First-principles data

We ran HSE06 hybrid DFT on a substitutional Sc impurity at the Si site paired with a substitutional B impurity at the C site (Sc_Si–B_C) in 4H-silicon carbide in No. 186 (4H polytype, charge -1, spin 1/2, on the hexagonal site of C and the quasi-cubic site of Si, about Cs symmetry, nucleus: Si with 4 C at 1.86 to 1.89 Å, 4.52 Å from the atom with the most spin, mean of 2 alike) (remark: the isotropic part lacks core polarization) and found that its isotropic hyperfine interaction with the ²⁹Si nucleus is -15.8 MHz and its anisotropic ²⁹Si hyperfine constant b (A∥ = a + 2b) is -2.27 MHz. When a Ga atom (bonded to 4 O; 2.90 Å from the defect) at an O vacancy holding two H (charge +2; as one H on metal and a hydroxyl; the missing O was bonded to 3 In and 1 Zn; nearest metals In at 2.1 Å, In at 2.1 Å, Zn at 2.5 Å, In at 2.6 Å and Zn at 3.2 Å) in amorphous In-Ga-Zn oxide (In:Ga:Zn = 2:1:3) is calculated with HSE06 on r2SCAN geometries (remark: such values missed their lab check; a learned potential made the glass), the ⁷¹Ga quadrupole coupling constant (C_Q) is 16.6 MHz. We ran HSE06 on r2SCAN+rVV10 geometries on Zn/Zr co-substituted wurtzite GaN with cation-site fractions of 8.33% Zn and 8.33% Zr ((0001) film with ε_xx = ε_yy = 0% in the film plane, one Ga40Zn4Zr4N48 SQS supercell, all dipoles reversed together via the layered hexagonal structure) and found that its calculated E_gap (at the transition state) is 2.75 eV. We ran RPBE//r2SCAN+rVV10 on the etch step (*O)3Si(CH3) + Cl(g) → (*O)3Si(CH2•) + HCl(g) (Cl• taking H) on α-cristobalite SiO2(101) at a single-silanol coverage of 4.9 groups/nm² (1.63 nm² surface cell) (remark: r2SCAN+rVV10 missed its lab check on barriers; semilocal DFT tends to lower or remove radicals' barriers) and found that its E_a (from the adsorbed state) is 0.12 eV and its overall energy barrier (largest increase from any state to a subsequent one, including desorption) is 0.15 eV. We ran GGA-PBEsol on a random distribution of S on the Al sublattice of tetragonal copper dialuminide in No. 140 (concentration 4% on the aluminum sublattice, 2.9 per 100 sites overall) (remark: many defects may have changed form on relaxing) and found that its minimum interatomic distance r_min for S-S pairs is 3.25 angstrom, its minimum interatomic distance r_min for S-Cu pairs is 2.31 angstrom, its minimum interatomic distance r_min for S-Al pairs is 2.35 angstrom, its minimum interatomic distance r_min for Cu-Cu pairs is 2.38 angstrom, its minimum interatomic distance r_min for Cu-Al pairs is 2.40 angstrom and its minimum interatomic distance r_min for Al-Al pairs is 2.62 angstrom. We ran rev-vdW-DF2 on Hf(MeCp) adsorbed on Si-terminated HfSi(210) (axes b < c < a) and found that its Bader net charge Q_ads is 0.55 e, its ΔΦ upon adsorption (1 adsorbate per 1.07 nm²) is -0.72 eV and its highest unscaled harmonic adsorbate frequency ω_max is 3144 cm^-1. When the vapor-phase conversion of Ta(CH3)3Cl2 and Ga(CH3)3 into Ta(CH3)4Cl and Ga(CH3)2Cl by exchange of ligands is calculated with PW6B95-D3(BJ)//ωB97X-D3(BJ) (remark: not checked against measurements), the enthalpy change from reactants to products at 298 K is 47.3 kJ mol⁻¹. When a recoiling In atom in InGaAs2 (CuAu-ordered zinc blende structure, bonded to 4 As, 144-atom cell at 0 K, kicked about 3° off [111], 2° from pointing at a bonded neighbour, on a line that passes 0.1 Å from the As atom 2.6 Å ahead, one trajectory after a recoil of 10.9 eV) is calculated with RPBE on r2SCAN geometries (remark: not checked against measurements), the stored defect energy after relaxation is 4.62 eV. We ran r2SCAN+rVV10 on rev-vdW-DF2 geometries on an ordered monolayer of the phosphonic acid C6H2F5O3P (R-PO(OH)2 → RPO3H* + ½ H2, R = pentafluorophenyl) on clean TiN(100) surface (coverage 3.74 molecules nm⁻², 2 per surface cell) (remark: not checked against measurements) and found that its reaction energy per molecule relative to the uncoated surface and gas-phase molecules (negative = favorable) is -3.89 eV and its work function of the bare surface is 2.80 eV. When a free-standing 0.58 nm diameter [100] nanowire of PtAl2 in Fm-3m (9 atoms per repeat, as Al6Pt3) is calculated with PBEsol on rescaled r2SCAN geometries (remark: not checked against measurements), the energy ΔE above the bulk crystalline phase (T = 0 K) is 1.272 eV per atom and the excess energy normalized by the nominal surface area at 0 K is 1.72 J m-2. When subsurface P_i at the Si-terminated C49-TiSi2(021) surface (axes a < c < b, 1.2 P atoms/nm², most stable site 2.37 to 4.73 Å deep) is calculated with RPBE on rescaled rev-vdW-DF2 geometries (remark: the same calculation in rev-vdW-DF2 missed its lab check on pure metals; the real surface would probably be partly covered by its own adatoms; metastable, as a structure with a displaced host atom lies over 1 eV lower), the P absorption energy E_abs referenced to gas-phase PH3 − 3/2 H2 (negative values are exothermic) is 4.63 eV and the ΔE relative to on-surface P is 5.55 eV. We ran r2SCAN with semicore states on an O atom (bonded to 2 Ga and 1 Zn at 1.80 to 1.99 Å) (the lower in coupling of 2 such) in amorphous Ga-Zn oxide (Ga:Zn = 2:1) (defect-free, quenched sample 3) (remark: such values missed their lab check; a learned potential made the glass) and found that its ¹⁷O quadrupolar coupling constant C_Q is -5.01 MHz. We ran r2SCAN meta-GGA on cubic aluminum arsenide in No. 216 (uniaxial strain ε_zz, z ⊥ (100), ε_xx = ε_yy = ε_xy = 0) and found that its relative change in volume ΔV/V_0 under 18% tensile strain is 18.0 %, its relative change in volume ΔV/V_0 under 21% tensile strain is 21.0 %, its relative change in volume ΔV/V_0 under 24% tensile strain is 24.0 %, its relative change in volume ΔV/V_0 under 27% tensile strain is 27.0 %, its relative change in volume ΔV/V_0 under 30% tensile strain is 30.0 % and its relative change in volume ΔV/V_0 under 33% tensile strain is 33.0 %. When gaseous Cu(acac)(NCMe)⁻ (doublet, rearranged, anion of: (acetonitrile)(acetylacetonato)copper) is calculated with ωB97X-D3(BJ), the Cu Hirshfeld charge is 0.28 e and the Cu Hirshfeld spin population is 0.11. We ran CCSD(T)//ωB97X-D3(BJ) on the gas-phase dissociative ionization e⁻ + BCl2(OPh) → BCl(OPh)⁺ + Cl + 2 e⁻ (remark: not checked against measurements) and found that its thermodynamic threshold energy at 0 K is 11.69 eV. We ran rev-vdW-DF2 on NH3 adsorbed on Rh(111) precovered with 11.9 O per nm² (1.01 nm² cell) and found that its Bader net charge Q_ads is 0.27 e, its Δφ on adsorption is -0.97 eV and its highest unscaled harmonic adsorbate frequency ω_max is 3405 cm^-1.